Simulation summary

* lead zinc selenide PbZnSe2 (P3m1, #156), at 4 GPa: DFT-PBE relative volume change -9.496 %
* CuAu-type LiBi, at 1 GPa: DFT-PBEsol relative volume change -2.478 %
* tungsten molybdenum carbide WMo2C3 (P-6m2, #187), at 6 GPa: DFT-PBEsol relative volume change -1.505 %
* hafnium tantalum oxide HfTa3O8 (R-3, #148), at 1.5 GPa: DFT-PBEsol relative volume change -0.550 %
* yttrium cadmium selenide Y2CdSe4 (P3m1, #156), at 1 GPa: DFT-PBEsol relative volume change -2.185 %
* lithium scandium iron oxide LiScFe2O4 (P4/mmm, #123), at 6 GPa: DFT-PBE relative volume change -5.100 %
* tantalum niobium nitride TaNb5N6 (R32, #155), at 3 GPa: DFT-PBE relative volume change -0.927 %
* CdZn3S2Se2 (P3m1), at 4 GPa: DFT-PBE relative volume change -5.955 %
* Ga2NP (R3m, #160), at 12 GPa: DFT-PBE relative volume change -9.280 %
* tin zinc oxide SnZnO2 (P4mm, #99), at 2 GPa: PBE+D3(BJ) relative volume change -7.163 %
* SrAl2PbO6 (P4/mmm), at 16 GPa: DFT-PBEsol relative volume change -8.068 %
* NbZrGe2O8 (P-4m2, #115), at 1.5 GPa: DFT-PBEsol relative volume change -0.942 %
* titanium chromium phosphide TiCrP (P-62m, #189), at 20 GPa: DFT (r2SCAN) relative volume change -7.507 %
* PbVO2S (P4/mmm, #123), at 6 GPa: DFT-PBE relative volume change -4.842 %
* sodium copper oxide NaCu3O2 (R-3m, #166), at 10 GPa: DFT-PBEsol relative volume change -9.681 %
* SnPb5C4Ge2 (P3m1, #156), at 1 GPa: DFT-PBEsol relative volume change -1.544 %